Simulation summary

We ran HSE06 on barium strontium gold iodide (BaSrAuI) [R3m] and found that its theoretical band-gap energy is 0.23 eV. When the Pr-Ru-Sn compound PrRuSn [Pnma] is calculated with r²SCAN (remark: 4f levels left out), the theoretical band-gap energy is 0.00 eV. When Sr<sub>3</sub>WO<sub>6</sub> (tristrontium tungstate) [C2/m] is calculated with GW (G₀W₀@r2SCAN), the theoretical band-gap energy is 4.97 eV. When iron telluride (Fe<sub>5</sub>Te<sub>4</sub>) [C2/m] is calculated with r²SCAN, the theoretical band-gap energy is 0.00 eV. We ran HSE06 on C<sub>9</sub>H<sub>10</sub>ClN<sub>3</sub>O<sub>5</sub>Ru [P-1] and found that its theoretical band-gap energy is 3.57 eV. We ran HSE06 on barium mercury neptunium bromide (BaHgNpBr<sub>6</sub>) [P312] and found that its theoretical band-gap energy is 1.14 eV. When radium silver americium sulfide (RaAgAmS<sub>3</sub>) [C2/m] is calculated with HSE06, the theoretical band-gap energy is 1.27 eV. When RhCrAsO<sub>6</sub> [P-31c] is calculated with r2SCAN+U, the theoretical band-gap energy is 0.00 eV. We ran HSE06 on cesium barium cadmium chloride (Cs<sub>3</sub>BaCd<sub>2</sub>Cl<sub>9</sub>) [P-3m1] and found that its theoretical band-gap energy is 4.63 eV. When V<sub>2</sub>KTeO<sub>8</sub> [C2/m] is calculated with r²SCAN, the theoretical band-gap energy is 0.00 eV. When La4FeRu3As4O4 [P-42m] is calculated with HSE06, the theoretical band-gap energy is 0.00 eV. When CsPbHoCl6 [P312] is calculated with HSE06 (remark: 4f levels left out), the theoretical band-gap energy is 5.56 eV. When MoFeNi [C2/m] is calculated with r²SCAN, the theoretical band-gap energy is 0.00 eV. We ran HSE06 on Rb4KReO6 [C2/m] and found that its theoretical band-gap energy is 3.71 eV. When Al<sub>5</sub>As<sub>3</sub>S<sub>3</sub> [Pmm2] is calculated with r²SCAN, the theoretical band-gap energy is 1.97 eV. We ran r2SCAN+U on francium copper nickel fluoride (FrCuNiF<sub>6</sub>) [Imma] and found that its theoretical band-gap energy is 0.00 eV. We ran HSE06 on barium magnesium fluoride (Ba<sub>2</sub>Mg<sub>3</sub>F<sub>10</sub>) [C2/m] and found that its theoretical band-gap energy is 9.48 eV. We ran HSE06 on C14H11ClN2OS [P-1] and found that its theoretical band-gap energy is 3.23 eV. When MgZrIr2 [Fm-3m] is calculated with r²SCAN, the theoretical band-gap energy is 0.00 eV. We ran HSE06 on AgGeCl<sub>3</sub> [R3c] and found that its theoretical band-gap energy is 3.99 eV. When C<sub>17</sub>H<sub>18</sub>O<sub>5</sub> [C2] is calculated with HSE06, the theoretical band-gap energy is 3.69 eV. When double perovskite strontium aluminum niobate is calculated with HSE06, the theoretical band-gap energy is 4.52 eV. We ran r²SCAN on iron plutonium nitride (Fe<sub>2</sub>Pu<sub>3</sub>N<sub>6</sub>) [I4/mmm] and found that its theoretical band-gap energy is 0.00 eV. When cesium lead nickel bromide (Cs<sub>2</sub>PbNiBr<sub>6</sub>) [Fm-3m] is calculated with HSE06, the theoretical band-gap energy is 2.70 eV. When Y2O2(CN2) [P63/mmc] is calculated with GW (G₀W₀@r2SCAN), the theoretical band-gap energy is 5.92 eV. We ran HSE06 on CsScTeSe [R3m] and found that its theoretical band-gap energy is 1.62 eV. When Pu<sub>3</sub>IBr<sub>7</sub> [Cm] is calculated with HSE06, the theoretical band-gap energy is 0.00 eV. We ran HSE06 on C<sub>7</sub>H<sub>4</sub>AgNO<sub>5</sub> [P2<sub>1</sub>/c] and found that its theoretical band-gap energy is 2.87 eV. We ran HSE06 on barium rhodium nitride (Ba<sub>2</sub>RhN<sub>2</sub>) [I4/mmm] and found that its theoretical band-gap energy is 0.39 eV. We ran HSE06 on cesium calcium vanadium bromide (Cs<sub>2</sub>CaVBr<sub>6</sub>) [R-3m] and found that its theoretical band-gap energy is 4.13 eV. When silver iron gallium oxide (Ag<sub>2</sub>FeGaO<sub>4</sub>) [P-3m1] is calculated with HSE06, the theoretical band-gap energy is 2.22 eV. We ran r²SCAN on bismuth tantalum oxide (Bi<sub>6</sub>TaO<sub>12</sub>) [R-3] and found that its theoretical band-gap energy is 0.00 eV.